a free-standing (101) slab of tetragonal (P42/nmc) HfO₂ with 5 cation layers (indexed with a = 3.6 Å, b = 3.6 Å, c = 5.2 Å, coverage of 1 H₂O per 45 Å² on each surface) was studied in one-shot HSE06 on r²SCAN+rVV10 orbitals and geometries (remark: the same calculation in r2SCAN+rVV10 missed its lab check), where its surface energy (mean of both faces, relative to the crystal and free H2O at 0 K) equals 0.6 J/m2 and its energy change from the bare film (per H2O taken up, negative if favorable) equals -1.664 eV.

The reaction Sn* + 4 F* + 4 Al(CH3)3(g) → Sn vacancy + Sn(CH3)4(g) + 4 AlF(CH3)2(g) at a top Sn atom (originally bonded to 5 O and 1 F) on rutile SnO₂(110) fluorinated to a coverage of 9.3 F atoms/nm² (1.29 nm² supercell) was studied in ωB97M-V//r²SCAN+rVV10 (remark: r2SCAN+rVV10 missed its lab check on which materials etch; sensitive to the slab's thickness; the last uptake includes an O atom's return to its site), where its overall reaction energy per atom removed equals 0.45 eV.

Within scalar-relativistic PBE0, an isolated pair of neutral Ca and Rh atoms (lowest electronic state found, head-on collision, by centre-of-mass energy) (remark: not checked against measurements) is found to have a distance of closest approach (at 1 eV) of 1.665 Å, a distance of closest approach (at 3 eV) of 1.587 Å, a distance of closest approach (at 10 eV) of 1.440 Å, a distance of closest approach (at 30 eV) of 1.255 Å, a distance of closest approach (at 100 eV) of 1.016 Å and a distance of closest approach (at 300 eV) of 0.803 Å.

Within scalar-relativistic r²SCAN, a pair of neutral F and V atoms in vacuum (ΔE = E_pair − ΣE_atom, lowest electronic state identified) (remark: not checked against measurements) is found to have an interaction energy (0.4 Å apart) of 898.1 eV, an interaction energy (0.45 Å apart) of 650.2 eV, an interaction energy (0.5 Å apart) of 467.3 eV and an interaction energy (0.6 Å apart) of 244.4 eV.